Calculated properties

Crystal & Theory & Remark & Result \\
\hline
surface step CH$_3$C(CH$_3$)N* + O* → CH$_3$C(CH$_2$)N* + OH* on the (321) face of molybdenum & harmonic transition-state theory on r2SCAN+rVV10//rev-vdW-DF2 & the same calculation in rev-vdW-DF2 missed its lab check on barriers & log10 of the forward rate coefficient in s⁻¹ per surface site at 200 °C, for unit coverages of the reactants 2.0; log10 of the forward rate coefficient in s⁻¹ per surface site at 300 °C, for unit coverages of the reactants 3.8; log10 of the forward rate coefficient in s⁻¹ per surface site at 400 °C, for unit coverages of the reactants 5.1; log₁₀(k_−1/s⁻¹), reverse step, per site with θ = 1 for each reacting adsorbate, T = 300 °C 3.4 \\
dissociation of adsorbed cyclo[C(CH$_2$CH$_2$)CHCHCHCH] into cyclo[C(CHCH$_2$)CHCHCHCH]* and H* on Ru(10$\bar{1}$1) & harmonic transition-state theory on r2SCAN+rVV10//rev-vdW-DF2 & the same calculation in rev-vdW-DF2 missed its lab check on barriers & log10 of the rate constant of the forward reaction in s⁻¹ at 200 °C 11.0; log10 of the rate constant of the forward reaction in s⁻¹ at 300 °C 11.4; log10 of the rate constant of the forward reaction in s⁻¹ at 400 °C 11.7; log₁₀(k_−1/s⁻¹), reverse step, per site with θ = 1 for each reacting adsorbate, T = 300 °C 3.0 \\